## BaAs2F8 (C2/m)
PET-MAD-S 1.6+D3(BJ) (machine-learned potential) results
volume: 14.6 Å³/atom

## monoclinic BaLaFeSbO$_{6}$ (Cm)
SevenNet-0 (machine-learned potential) results
volume: 13.9 Å³/atom

## orthorhombic MnPdP (Pmmn), spins 90° spiral
LDA results
volume: 12.5 Å³/atom

## Ga2Au2Sn (P3m1)
MS0 results
volume: 20.7 Å³/atom

## trigonal Pb$_{3}$S$_{2}$Te (P$\bar{3}$m1), P-3m1 order with 17% unlike pairs
PBEsol results
volume: 28.0 Å³/atom

## tetragonal YHfSb (P4/nmm)
r²SCAN results
volume: 25.0 Å³/atom

## tetragonal Sr$_{2}$Sc$_{2}$O$_{5}$ (P4/mmm)
rigid-ion Morse (force field) results
volume: 14.8 Å³/atom

## tetragonal YPt$_{2}$Ni (P4/mmm)
LDA results
volume: 15.4 Å³/atom

## In2Al3N4Sb (Imm2)
optB88-vdW results
volume: 15.8 Å³/atom

## orthorhombic RuGa$_{2}$ (Fddd), -0.5% biaxial strain in the (001) plane
SevenNet-l3i5 (machine-learned potential) results
volume: 14.4 Å³/atom

## tetragonal Ca$_{2}$ScAg$_{4}$Ge$_{3}$ (P$\bar{4}$m2)
MACE-MPA-0 (machine-learned potential) results
volume: 21.8 Å³/atom

## triclinic Cu$_{3}$AgSn$_{2}$S$_{4}$Se$_{2}$ (P1)
PBEsol results
volume: 21.5 Å³/atom

## trigonal Ru$_{4}$RhNi (P3m1)
r²SCAN+rVV10 results
volume: 13.0 Å³/atom

## monoclinic Sc$_{6}$InBAl$_{4}$N$_{12}$ (Cm)
PET-OMAD-S+D3(BJ) (machine-learned potential) results
volume: 11.9 Å³/atom

## monoclinic NiAlCl$_{6}$ (C2/m)
r²SCAN+rVV10 results
volume: 21.3 Å³/atom

## hexagonal ScRhGe (P$\bar{6}$2m), -0.8% uniaxial strain along [11-20]
HSE06 results
volume: 16.2 Å³/atom

## monoclinic Cd$_{3}$Be$_{3}$Se$_{2}$Te$_{4}$ (Cm)
HSE06 results
volume: 26.3 Å³/atom

## orthorhombic HfRuGa$_{2}$ (Cmcm)
SevenNet-0 (machine-learned potential) results
remark: doubtful: it relaxed to a cell whose proportions differ from the given one's by over 8%
volume: 16.4 Å³/atom

## trigonal VPt$_{4}$Si$_{5}$ (P3m1), +2.4% biaxial strain in the (0001) plane
PET-OMat-S (machine-learned potential) results
volume: 16.9 Å³/atom

## Pb3Sb2O8 (C2/m), -1.5% biaxial strain in the (001) plane
rev-vdW-DF2 results
volume: 16.1 Å³/atom

## monoclinic Ta$_{4}$Mo$_{3}$ (C2/m)
MACE-MPA-0 (machine-learned potential) results
volume: 17.0 Å³/atom

## rhombohedral NbP$_{6}$O$_{12}$ (R$\bar{3}$), +1.2% biaxial strain in the (0001) plane
r²SCAN+D3(BJ) results
volume: 14.7 Å³/atom

## BaPtP6 (C2/m)
r²SCAN results
remark: doubtful
volume: 22.8 Å³/atom

## Al2Ga2SSe5 (P-3m1)
rev-vdW-DF2 results
volume: 21.7 Å³/atom